At the r2SCAN on HSE06 geometries level, interstitial Si in alpha-quartz SiO2 [P3221] (charge +3, spin 1/2, about C1 symmetry, nucleus: O with 2 Si at 1.58 to 1.67 Å, 1.58 Å from the atom with the most spin) (remark: this charge is never the stable one; in a test radical the isotropic part was over 25% off the all-electron value) shows a ¹⁷O isotropic hyperfine coupling constant of -77.0 MHz and an anisotropic part b of the ¹⁷O hyperfine interaction (A∥ = a_iso + 2b) of -9.03 MHz.
According to r2SCAN on HSE06 geometries, Y on Hf's site in monoclinic HfO2 [P21/c] (charge +1, spin 1, about C1 symmetry, nucleus: O with 3 Hf at 2.05 to 2.16 Å, 2.67 Å from the atom with the most spin) (remark: a lower, rearranged state exists; in a test radical the isotropic part was over 25% off the all-electron value) has a ¹⁷O isotropic hyperfine coupling constant of -6.22 MHz and an anisotropic part b of the ¹⁷O hyperfine interaction (A∥ = a_iso + 2b) of -5.62 MHz.